Calculated properties

r²SCAN run on Mg4Ni6Ge2AsO16 (space group C2/m, monoclinic) finished: density = 5.34 g/cm³, energy above competing phases = 49 meV/atom, cohesive energy = 4.96 eV/atom, states at Fermi level = 0.36 per eV per atom
r2SCAN+rVV10 run on ZnBe3Te4 (space group I-42m, tetragonal) finished: volume = 23.8 Å³ per atom